r2SCAN+rVV10//rev-vdW-DF2 run on Mo(CO)(NO)(ads) → Mo(CO)(ads) + NO(ads) on Mo(111) (remark: the same calculation in rev-vdW-DF2 missed its lab check; only an estimate, as no saddle converged) finished: activation energy (E_a) relative to the adsorbed reactant state = 0.62 eV
r2SCAN+rVV10//rev-vdW-DF2 run on reaction RuCp(CO)2* → RuCp(CO)* + CO* on Ru(0001) (remark: the same calculation in rev-vdW-DF2 missed its lab check) finished: activation energy (E_a) relative to the adsorbed reactant state = 0.34 eV